DFT results

Y-doped polar orthorhombic Hf₀.₅Zr₀.₅O₂ (Pca2₁) with Y on 6.25% of cation sites and charge-compensating vacancies on 1.56% of O sites, (001) film at +1% biaxial strain, one quasi-random Hf15Zr15Y2O63 cell, uniform polarization reversal with oxygen crossing the cation planes, through Pbcm / HSE06 on r2SCAN+rVV10 geometries / calculated band gap (at the transition state) 4.82 eV